First-principles data

Crystal  Symmetry  Functional  Remark  Mixing enthalpy with respect to C2/m Pb3Te2Br2 and C2/m Pb3Se2Br2 [meV atom⁻¹]
Pb6TeSe3Br4  P1  DFT (LDA)  doubtful: it includes the strain energy of another functional's geometry  3.774